Simulation summary

Calculations on HgGeO3 (R32) with r²SCAN yield a V/N of 12 Å3/atom.
Calculations on romarchite (SnO) (+1% (001) biaxial strain) with PBE+D3(BJ) (remark: doubtful: the gap is so narrow that the bands may be crossed or inverted) yield a calculated smallest valence-to-conduction band gap at the same k-point of 1.836 eV. When unstrained SnO (P4/nmm) is measured, the smallest direct gap is 2.5 eV.
Calculations on ZnSc2O4 spinel with LDA (remark: without LO-TO splitting) yield a maximum zone-center phonon frequency (no LO-TO splitting) of 640 cm-1.
With r2SCAN+rVV10, we obtain for Hf2NbNiSi4 (Pm) a V/N of 15 Å3/atom.